First-principles data

At the r²SCAN+U level, NaCuPdF₆ in P4₂nm shows a mean Bader atomic volume of sodium of 7.5 Å3, a mean Bader atomic volume of copper of 9.1 Å3, a mean Bader atomic volume of palladium of 12.4 Å3 and a mean Bader atomic volume of fluorine of 13.8 Å3.